crystal; space group; system; method; remark; result
copper(110) slab; -; 5.0 Å thick; WC; doubtful; density of states within about 0.2 eV of the Fermi level 0.375 states/eV per atom
PtNiSi(11-20) slab; No. 156; 5.8 Å thick; DFT (PBE); -; density of states within about 0.2 eV of the Fermi level 0.658 states/eV per atom
Ga2NAs; No. 156; -; PBE+D3(BJ); -; density of states within about 0.2 eV of the Fermi level 0.143 states/eV per atom
Ti2Co3Al3; No. 160; -; DFT (PBEsol); -; "density of states within about 0.2 eV of the Fermi level 1.073 states/eV per atom; spin polarisation near the Fermi level -32.92 %; largest spin moment on one atom 1.889 μB"
monteponite (cadmium oxide); -; (001) facet, 18.8 Å thick; DFT-LDA; -; density of states within about 0.2 eV of the Fermi level 0.214 states/eV per atom
Pt2NiCuAl5(11-20) slab; No. 156; 4.0 Å thick; DFT (PBEsol); -; density of states within about 0.2 eV of the Fermi level 0.539 states/eV per atom
SnSeTe; No. 156; ultrathin sheet, 2 monolayers; PBEsol+D3(BJ); -; density of states within about 0.2 eV of the Fermi level 0.311 states/eV per atom
Nb3MoCN2(100) slab; No. 107; 10.9 Å thick; DFT (PBEsol); -; density of states within about 0.2 eV of the Fermi level 0.568 states/eV per atom
HfTiCSi; No. 31; -; DFT (PBEsol); -; density of states within about 0.2 eV of the Fermi level 0.345 states/eV per atom
TiSSe; No. 156; ultrathin sheet, 1 layer thick; PBE+D3(BJ); -; density of states within about 0.2 eV of the Fermi level 0.260 states/eV per atom
MoReS4; No. 8; ultrathin sheet, 2 monolayers; DFT (PBE); -; density of states within about 0.2 eV of the Fermi level 0.460 states/eV per atom
AgAl(11-20) slab; No. 187; 5.9 Å thick; DFT (PBEsol); doubtful; density of states within about 0.2 eV of the Fermi level 0.316 states/eV per atom
TaNbO2S2; Cm; sheet, 2 layers; PBE+D3(BJ); -; density of states within about 0.2 eV of the Fermi level 0.404 states/eV per atom
Ti2CN(11-20) slab; No. 166; 9.0 Å thick; WC; -; density of states within about 0.2 eV of the Fermi level 0.435 states/eV per atom
Ca3Sr; Pm-3m; (111) surface, 12.9 Å film; r2SCAN meta-GGA; doubtful; density of states within about 0.2 eV of the Fermi level 1.342 states/eV per atom
Cu3Al2; -; film with its surfaces parallel to the (001) planes, roughly 8 Å in thickness, a {210} face of the cubic parent, outermost aluminum substituted with indium; DFT (PBE); -; density of states within about 0.2 eV of the Fermi level 0.423 states/eV per atom